Formula  Space group  Case  Method  Remark  Result
wurtzite GaN  P63mc  Li on Ga's site next to P on N's site, charge -2, atom: P with 3 Ga at 2.19 Å and 1 Li at 2.23 Å, part of the defect  PBEsol ΔSCF on r2SCAN geometries  such values missed their lab check, which had only other elements  P 2p core-level binding energy shift relative to substitutional P on the Ga site in charge state +2 -7.10 eV
α-quartz GeO2  -  P_{Ge}-V_{Ge} complex, charge -3, atom: P with 4 O at 1.47 to 1.60 Å, part of the defect  r2SCAN ΔSCF  such values missed their lab check, which had only other elements  P 2p core-level binding energy shift relative to substitutional P on the Ge site in charge state +1 -3.62 eV; initial-state contribution to the P 2p core-level shift relative to substitutional P on the Ge site in charge state +1 -3.67 eV; final-state contribution to the P 2p core-level shift relative to P on the Ge site in charge state +1 0.05 eV
3C-GaP  -  Ag_{Ga}, charge -2, atom: P with 3 Ga at 2.30 to 2.31 Å and 1 Ag at 2.43 Å, 2.4 Å from the defect  r2SCAN ΔSCF  such values missed their lab check, which had only other elements; one k-point can split like atoms by about 0.3 eV  change in phosphorus 2p binding energy from its perfect-crystal value -1.14 eV; initial-state component of the phosphorus 2p XPS chemical shift, referenced to the defect-free host -1.17 eV; ΔE_B(P 2p) due to final-state effects (vs. the pristine host) 0.03 eV
ZB InP  -  O_{P}-Si_{In} complex, charge +2, atom: P with 1 Si at 2.30 Å and 3 In at 2.60 to 2.61 Å, 2.3 Å from the defect  PBEsol ΔSCF on r2SCAN geometries  such values missed their lab check, which had only other elements; one k-point can split like atoms by about 0.3 eV  change in phosphorus 2p binding energy from its perfect-crystal value 0.67 eV
diamond-cubic Ge  Fd-3m  In on Ge's site next to P on Ge's site, at the measured lattice, charge 0, atom: P with 3 Ge at 2.39 Å and 1 In at 2.56 Å, part of the defect  HSE06 ΔSCF on r2SCAN geometries  such values missed their lab check, which had only other elements; one k-point can split like atoms by about 0.3 eV  P 2p core-level binding energy shift relative to substitutional P on the Ge site in charge state +1 -0.62 eV